Computed values

Q: What does DD-PBE0 give for fluorine interstitial (F_i) in a-In-Ga-Zn-O with In:Ga:Zn = 1:4:1 (at a site where it rests at charge -1 as a fluoride ion, with F bonded to Ga at 1.84 Å, Zn at 2.44 Å, Fermi level at the conduction band minimum, against ½F2) (remark: a learned potential made the glass; not checked against measurements; one site in one model)?
A: The energy of formation for charge state -1 is -4.49 eV.

Task: estimate the r²SCAN+rVV10//rev-vdW-DF2 result for CCHCHC* on Ru(10-11) (remark: the same calculation in rev-vdW-DF2 missed its lab check).
Answer: E_form using CH4 gas and H2 gas as references 3.18 eV

Q: What does r²SCAN+rVV10//rev-vdW-DF2 give for CH2CC adsorbed on Co(0001) (remark: the same calculation in rev-vdW-DF2 missed its lab check)?
A: The E_form using CH4 gas and H2 gas as references is 4.16 eV.

Q: What does HISS give for a substitutional chlorine impurity (Cl_O) in amorphous In-Ga-Zn-O of composition In:Ga:Zn = 2:2:1 (at an O site originally bonded to In at 2.04 Å, In at 2.06 Å, In at 2.07 Å, Fermi level at the conduction band minimum, against ½Cl2 and ½O2) (remark: a learned potential made the glass; not checked against measurements; one site in one model)?
A: The energy of formation for charge state +1 is 3.26 eV and the energy of formation for charge state -1 is 3.78 eV.

Q: What does r²SCAN+rVV10//rev-vdW-DF2 give for cyclo[CCH(O)CH2CH2CCHCH2CH2] adsorbed on Rh(211) (remark: the same calculation in rev-vdW-DF2 missed its lab check; the slab's lower magnetic state isn't used)?
A: The formation energy relative to H2O(g), CH4(g) and H2(g) is 7.47 eV.

Q: What does r²SCAN+rVV10//rev-vdW-DF2 give for SiH2 adsorbed on Si-terminated Mo3Si(110) (remark: the same calculation in rev-vdW-DF2 missed its lab check)?
A: The E_form using SiH4 gas and H2 gas as references is -1.04 eV.

Task: estimate the HSE06 hybrid DFT result for an O vacancy capturing one H in amorphous In-Ga-O (In:Ga = 1:5) (mean over sites, Fermi level at the conduction band minimum, against ½O2 and ½H2) (remark: a learned potential made the glass; not checked against measurements).
Answer: energy of formation for charge state +1 3.81 eV

Task: estimate the HISS result for N on O's site in amorphous In-Zn oxide (In:Zn = 1:3) (at an O site originally bonded to In at 2.08 Å, In at 2.11 Å, Zn at 2.15 Å, In at 2.35 Å, Fermi level at the conduction band minimum, against ½N2 and ½O2) (remark: a learned potential made the glass; not checked against measurements, and a related check on crystals missed; one site in one model).
Answer: energy of formation for charge state +1 4.52 eV and energy of formation for charge state -1 3.84 eV

Task: estimate the HISS result for oxygen interstitial (O_i) in a-In-Ga-Zn-O with In:Ga:Zn = 1:2:1 (at a site where it rests at charge 0 as a peroxide ion, with O bonded to Ga at 1.89 Å, Zn at 2.09 Å, and O bonded to Zn at 2.03 Å, In at 2.16 Å, Fermi level at the conduction band minimum, against ½O2) (remark: a learned potential made the glass; not checked against measurements, and a related check on crystals missed; one site in one model).
Answer: energy of formation for charge state 0 0.77 eV and energy of formation for charge state -2 -2.22 eV

Task: estimate the optB88-vdW//rev-vdW-DF2 result for NH/IrSi(011), Si-terminated, axes b < a < c (remark: the same calculation in rev-vdW-DF2 missed its lab check).
Answer: E_form using NH3 gas and H2 gas as references 0.52 eV

Q: What does rev-vdW-DF2 give for Ta((CH3)3CN)(N(CH3)2)(NH3) adsorbed on N-terminated ε-TaN(10-11) (remark: this method missed its lab check)?
A: The reaction energy to form it from solid tantalum and gaseous CH4, NH3 and H2 is 0.33 eV.

Q: What does HSE06 hybrid DFT give for interstitial Cl in amorphous InGaZnO4 (at a site where it rests at charge -1 as a chloride ion, with Cl bonded to Zn at 2.30 Å, Zn at 2.51 Å, Zn at 2.68 Å, Fermi level at the conduction band minimum, against ½Cl2) (remark: a learned potential made the glass; not checked against measurements; one site in one model)?
A: The energy of formation for charge state -1 is -0.30 eV.

Q: What does rev-vdW-DF2 give for Mo(CH3)Cp2Cl adsorbed on Mo(110) (remark: this method missed its lab check; some starts fell apart, so it may be short-lived)?
A: The reaction energy to form it from solid molybdenum and gaseous CH4, HCl and H2 is 6.54 eV.

Task: estimate the HISS result for interstitial H near the interface of amorphous HfO2 on amorphous InGa3Zn2O8 (0.6 Å into the amorphous InGa3Zn2O8 from interface 2, bonded to 1 O at charge +1, bonded to 1 Ga + 1 Hf at charge -1, Fermi level at the VBM of amorphous InGa3Zn2O8, against H2 molecules) (remark: one site in one model; not checked against measurements).
Answer: formation energy for a defect charge of +1 -3.67 eV, formation energy for a defect charge of 0 2.56 eV and formation energy for a defect charge of -1 4.24 eV

Task: estimate the RPBE//rev-vdW-DF2 result for Rh(cyclo[CCHCHCHCH])(CO)2 adsorbed on Al/Rh-terminated RhAl(110) (remark: the same calculation in rev-vdW-DF2 missed its lab check).
Answer: reaction energy to form it from solid rhodium and gaseous CH4, H2O and H2 10.35 eV

Q: What does r²SCAN+rVV10//rev-vdW-DF2 give for a single Ir atom adsorbed on Ir(111) with 2.9 preadsorbed I atoms per nm² (1.03 nm² cell) (remark: the same calculation in rev-vdW-DF2 missed its lab check on clean surfaces)?
A: The ΔE_form vs. Ir(s) is 1.77 eV and the ΔΔE_ads vs. clean surface (positive = weaker binding) is -0.16 eV.

Q: What does RPBE//rev-vdW-DF2 give for CH3CHCH3 adsorbed on the N/Ti termination of TiN(100) (remark: the same calculation in rev-vdW-DF2 missed its lab check)?
A: The E_form using CH4 gas and H2 gas as references is 2.83 eV.

Task: estimate the rev-vdW-DF2 result for AlCl2 adsorbed on the Al/Sc termination of Al3Sc(111) (remark: this method missed its lab check).
Answer: formation energy with Al(s), HCl(g) and H2(g) as reference states -3.29 eV

Q: What does r2SCAN meta-GGA give for oxygen interstitial (O_i) in a-In-Ga-Zn-O with In:Ga:Zn = 2:1:2 (at a site where it rests at charge 0 as a peroxide ion, with O bonded to Zn at 1.99 Å, Zn at 2.05 Å, and O bonded to Ga at 2.10 Å, In at 2.24 Å, Zn at 2.25 Å, Fermi level at the conduction band minimum, against ½O2) (remark: a learned potential made the glass; not checked against measurements, and a related check on crystals missed; one site in one model)?
A: The energy of formation for charge state 0 is 0.64 eV and the energy of formation for charge state -2 is -0.49 eV.

Q: What does HSE06 hybrid DFT give for an N vacancy near the interface of Si3N4 on polar GaN surfaces (5.3 Å into the amorphous Si3N4 from interface 2, the N face, (000-1), of GaN against Si3N4, at a site bonded to 3 Si, Fermi level at the VBM of GaN, against N2 molecules) (remark: one site in one model; includes a wider rearrangement of the stack; not checked against measurements)?
A: The formation energy for a defect charge of +2 is -0.34 eV.

Q: What does HSE06 hybrid DFT give for an interstitial O2 in amorphous InGaZnO_x (In:Ga:Zn = 3:1:1) (at a site beside a void where it rests at charge 0 as a triplet O2 molecule, with O bonded to no metal, and O bonded to In at 2.61 Å, Fermi level at the conduction band minimum, against O2 gas) (remark: a learned potential made the glass; not checked against measurements, and a related check on crystals missed; without dispersion; one site in one model)?
A: The energy of formation for charge state 0 is 1.27 eV, the energy of formation for charge state -1 is 0.88 eV and the energy of formation for charge state -2 is 1.02 eV.

Q: What does RPBE//rev-vdW-DF2 give for atomic O adsorbed on Si-terminated CoSi2(111) precovered with 16.1 Si per nm² (1.12 nm² cell) (remark: the same calculation in rev-vdW-DF2 missed its lab check on clean surfaces)?
A: The E_form using H2O gas and H2 gas as references is 0.15 eV and the ΔΔE_ads vs. clean surface (positive = weaker binding) is -0.04 eV.

Task: estimate the rev-vdW-DF2 result for Mo(CO)3 on the Mo/Si-terminated (110) surface of tetragonal MoSi2 (remark: this method missed its lab check).
Answer: reaction energy to form it from solid molybdenum and gaseous CH4, H2O and H2 4.26 eV

Task: estimate the r²SCAN+rVV10//rev-vdW-DF2 result for SiI3 adsorbed on the Ni/Si termination of NiSi(111) (remark: the same calculation in rev-vdW-DF2 missed its lab check).
Answer: formation energy relative to HI(g), SiH4(g) and H2(g) -3.86 eV

Q: What does HSE06 hybrid DFT give for interstitial Cl in amorphous In2O3 (at a site where it rests at charge -1 as a chloride ion, with Cl bonded to In at 2.67 Å, In at 2.72 Å, In at 2.89 Å, In at 2.96 Å, Fermi level at the conduction band minimum, against ½Cl2) (remark: a learned potential made the glass; not checked against measurements; one site in one model)?
A: The energy of formation for charge state -1 is 0.32 eV.

Q: What does r²SCAN+rVV10//rev-vdW-DF2 give for AlH2(N(CH3)3) adsorbed on Al-terminated θ-CuAl2(001) (remark: the same calculation in rev-vdW-DF2 missed its lab check)?
A: The reaction energy to form it from solid aluminum and gaseous CH4, NH3 and H2 is 1.43 eV.

Task: estimate the rev-vdW-DF2 result for SiCH3 adsorbate on the silicon-terminated (111) face of TiSi2 in the C54 structure (remark: this method missed its lab check).
Answer: formation energy relative to CH4(g), SiH4(g) and H2(g) -0.02 eV

Q: What does rev-vdW-DF2 give for CH2OH/Al3Ta(110) (Al-terminated) (remark: this method missed its lab check)?
A: The formation energy relative to CH4(g), H2O(g) and H2(g) is 0.76 eV.

Task: estimate the HSE06 hybrid DFT result for V_O near the SiO2/Si0.75Ge0.25(001) interface, Si0.75Ge0.25 strained to Si (0.2 Å into the Si0.75Ge0.25 from interface 2, at a site bonded to 2 Si, Fermi level at the VBM of Si0.75Ge0.25, against O2 molecules) (remark: one site in one model; not checked against measurements).
Answer: formation energy for a defect charge of +2 7.33 eV and formation energy for a defect charge of 0 5.28 eV

Q: What does r²SCAN+rVV10//rev-vdW-DF2 give for adsorbed SiH3 on the Ni-terminated (100) surface of δ-Ni2Si (axis convention b < a < c) (remark: the same calculation in rev-vdW-DF2 missed its lab check)?
A: The E_form using SiH4 gas and H2 gas as references is -2.19 eV.

Q: What does RPBE//rev-vdW-DF2 give for CH2C(O)CHNCH adsorbed on Cu(111) (remark: the same calculation in rev-vdW-DF2 missed its lab check)?
A: The formation energy with CH4(g), NH3(g), H2O(g) and H2(g) as reference species is 8.87 eV.

Task: estimate the r²SCAN+rVV10//rev-vdW-DF2 result for NH adsorbed on the Al/Co termination of CoAl(110) (remark: the same calculation in rev-vdW-DF2 missed its lab check; the slab's lower magnetic state isn't used).
Answer: E_form using NH3 gas and H2 gas as references -0.53 eV